{"formula": "Cs5AsS4F2", "sg": "Amm2", "xc": "DD-r2SCANH with spin-orbit coupling", "excess of the least direct gap over the band gap by DD-r2SCANH [eV]": 0.00}